In3Li [I4/mmm] / GGA-PBEsol / formation enthalpy -0.17 eV atom⁻¹